First-principles data

| crystal | symmetry | method | result |
|---|---|---|---|
| NiFe₂VO₆ | P2₁, No. 4 | DFT (r2SCAN) | site magnetic moment (max.) 3.70 Bohr magnetons; Js 0.00 T; E(lowest non-FM order) − E(FM) -170 meV per magnetic atom |
| RbCrBr₃ | Pm3̄m, No. 221 | DFT-PBE | site magnetic moment (max.) 3.60 Bohr magnetons; Js 0.31 T; magnitude of the spin polarisation P at the Fermi energy 100 %; E(lowest non-FM order) − E(FM) 87 meV per magnetic atom |
| iron(IV) fluoride (FeF₄) | P2₁/c, No. 14 | hybrid DFT (HSE06) | site magnetic moment (max.) 3.13 Bohr magnetons; Js 0.00 T |
| Cs₂PbCuF₆ | I4/mmm, No. 139 | DFT (r2SCAN) | site magnetic moment (max.) 0.75 Bohr magnetons; Js 0.00 T; E(lowest non-FM order) − E(FM) -7.6 meV per magnetic atom |